When the reaction MoO2Br2* → MoO2Br* + Br* on Mo(110) precovered with 7.1 NH per nm² (1.12 nm² cell) is calculated with optB88-vdW//rev-vdW-DF2 (remark: the same calculation in rev-vdW-DF2 missed its lab check on clean surfaces' barriers; the layer rearranges into a higher form than its reference, and a lower one may exist; the layer has a lower arrangement that the search missed; the search may have missed a lower arrangement of the layer), the transition-state energy relative to the adsorbed reactant is 0.62 eV. We ran RPBE//rev-vdW-DF2 on the surface step CH2CH(ads) → C2H2(ads) + H(ads) on CsCl-structured RuSi(110) with mixed Ru/Si termination and found that its transition-state energy relative to the adsorbed reactant is 0.85 eV. We ran optB88-vdW//rev-vdW-DF2 on the reaction W(C2H5)Cl4* → W(C2H4)Cl4* + H* on W(110) (remark: the same calculation in rev-vdW-DF2 missed its lab check) and found that its transition-state energy relative to the adsorbed reactant is 1.05 eV. We ran r2SCAN+rVV10//rev-vdW-DF2 on the elementary step CH3CH2CH2CH2* + * → CH3CH2CH2CH* + H* on Ir(111) (remark: the same calculation in rev-vdW-DF2 missed its lab check) and found that its transition-state energy relative to the adsorbed reactant is 0.30 eV. When SiHCH3* → SiCH3* + H* on Co/Si-terminated CoSi2(110) is calculated with rev-vdW-DF2 (remark: this method missed its lab check), the transition-state energy relative to the adsorbed reactant is 0.16 eV. We ran rev-vdW-DF2 on the elementary step CHNC* + * → CH* + CN* on Ru(10-11) (remark: this method missed its lab check) and found that its transition-state energy relative to the adsorbed reactant is 0.33 eV. When the reaction CH2NC(CH3)NC* → CH3CNCH2* + CN* on Ni-terminated δ-Ni2Si(100) (axes b < a < c) is calculated with optB88-vdW//rev-vdW-DF2 (remark: the same calculation in rev-vdW-DF2 missed its lab check), the transition-state energy relative to the adsorbed reactant is 0.65 eV. We ran rev-vdW-DF2 on the reaction Ti(CH3CH(CH3)O)* → Ti(CH3C(CH3)O)* + H* on Si-terminated C54-TiSi2(111) (remark: this method missed its lab check; the barrier may be too low, as DFT didn't follow the whole path; the saddle is mainly another motion than the bond's breaking) and found that its transition-state energy relative to the adsorbed reactant is 1.13 eV. When C2H6(ads) → 2 CH3(ads) on Al3Ta(110) with Al termination is calculated with rev-vdW-DF2 (remark: this method missed its lab check), the transition-state energy relative to the adsorbed reactant is 2.57 eV and the apparent activation energy relative to the gas-phase reactant is 2.36 eV. When O loss from MoO2Cl2* to form MoOCl2* and O* on the Si-terminated (112) facet of tetragonal-phase MoSi2 already carrying 16.9 Si adatoms per nm² (1.24 nm² cell) is calculated with rev-vdW-DF2 (remark: this method missed its lab check on clean surfaces' barriers; the surface itself rearranges; the layer rearranges into a lower form than its reference; the layer has a lower arrangement that the search missed; the saddle has no imaginary mode on a rigid slab; counts from the reactant's rearranged layer; the top may be too high, as its layer is in a higher form than the reactant's; the saddle is mainly another motion than the bond's breaking; further bonds break past the saddle), the transition-state energy relative to the adsorbed reactant is 0.13 eV. When the reaction Al(N(CH3)2)2(Cp)* → Al(N(CH3)2)(Cp)* + N(CH3)2* on Al-terminated γ-TiAl(110) is calculated with RPBE//rev-vdW-DF2, the transition-state energy relative to the adsorbed reactant is 0.32 eV and the apparent activation energy relative to the gas-phase reactant is -0.44 eV. When the surface reaction RhH(PF3)4_ads → RhH(PF3)3_ads + PF3_ads at the Al/Rh-terminated (110) surface of RhAl is calculated with rev-vdW-DF2 (remark: this method missed its lab check), the transition-state energy relative to the adsorbed reactant is 0.65 eV and the apparent activation energy relative to the gas-phase reactant is 0.07 eV. We ran RPBE//rev-vdW-DF2 on the reaction CN* → C* + N* on Al/Ni-terminated NiAl(110) precovered with 10.7 O per nm² (0.94 nm² cell) (remark: the surface itself rearranges) and found that its transition-state energy relative to the adsorbed reactant is 2.34 eV, its activation barrier for the back reaction starting from separately adsorbed products is 2.12 eV and its transition-state energy relative to that on the clean surface, both referenced to the gas phase is 0.60 eV. When the reaction CH3CNHCH2* → CH3CNCH2* + H* on Ni/Si-terminated NiSi(111) is calculated with rev-vdW-DF2 (remark: this method missed its lab check), the transition-state energy relative to the adsorbed reactant is 1.01 eV. When the reaction Ti(cyclo[CCHCHCHCH])(Cp)* → Ti(Cp)* + cyclo[CCHCHCHCH]* on Al-terminated Al3Ti(110) is calculated with optB88-vdW//rev-vdW-DF2 (remark: the same calculation in rev-vdW-DF2 missed its lab check), the transition-state energy relative to the adsorbed reactant is 0.54 eV. We ran r2SCAN+rVV10//rev-vdW-DF2 on the surface reaction Ni(CH3N(CH3)CH2CHN(CH3)CH3)Cl2(ads) → NiCl2(ads) + CH3N(CH3)CH2CHN(CH3)CH3(ads) on Si-terminated NiSi2(111) (remark: the same calculation in rev-vdW-DF2 missed its lab check; the path may rise further; only an estimate, as no saddle converged) and found that its transition-state energy relative to the adsorbed reactant is 0.00 eV.